Au3O4 (P21/c), (010) surface, 13.6 Å film; HSE06 hybrid DFT; computed electronic band gap 0.00 eV
Ge2TiSiO8 (Pmmm); r2SCAN meta-GGA; computed electronic band gap 1.75 eV